{"formula": "m-O2Zr", "case": "Ge_{Zr}-Cl_{O} pair, charge +1, on the O site with 3 Zr at 2.05 to 2.16 Å, atom: Cl with 1 Ge at 2.32 Å, 2 Zr at 2.50 to 2.53 Å and 8 O at 2.70 to 2.99 Å, part of the defect", "xc": "r²SCAN ΔSCF", "remark": "such values missed their lab check, which had only other elements", "ΔEB(Cl 2p) relative to Cl_O (q = +1) [eV]": -0.08, "initial-state Cl 2p binding-energy shift with respect to the Cl_O defect with charge +1 [eV]": -0.02, "Cl 2p XPS shift due to final-state effects (referenced to chlorine substituting for oxygen in the +1 charge state) [eV]": -0.06}
{"formula": "α-Al2O3", "sg": "R-3c", "case": "Cl_{O}-C_{O} pair, charge +1, atom: Cl with 1 C at 1.99 Å, 3 Al at 2.16 to 2.27 Å and 1 O at 2.58 Å, part of the defect", "xc": "r²SCAN ΔSCF", "remark": "such values missed their lab check, which had only other elements", "ΔEB(Cl 2p) relative to Cl_O (q = +1) [eV]": 0.48, "initial-state Cl 2p binding-energy shift with respect to the Cl_O defect with charge +1 [eV]": 1.00, "Cl 2p XPS shift due to final-state effects (referenced to chlorine substituting for oxygen in the +1 charge state) [eV]": -0.52}
{"formula": "4H-CSi", "case": "Cl_{C}-C_{Si} pair, 4H polytype, charge +1, on the C site with 4 Si at 1.88 to 1.90 Å and the Si site with 4 C at 1.88 to 1.89 Å, atom: Cl with 3 Si at 2.24 Å and 1 C at 2.65 Å, part of the defect", "xc": "PBEsol ΔSCF on r²SCAN geometries", "remark": "such values missed their lab check, which had only other elements", "ΔEB(Cl 2p) relative to Cl_C (q = +3) [eV]": -1.25}
{"formula": "Si", "case": "Cl_{i}-C_{Si} pair, charge +1, atom: Cl with 3 Si at 2.13 to 2.76 Å, part of the defect", "xc": "PBEsol ΔSCF on r²SCAN geometries", "remark": "such values missed their lab check, which had only other elements; one k-point can split like atoms by about 0.3 eV", "Cl 2p core-level binding energy shift relative to interstitial Cl in charge state +1 [eV]": 0.07}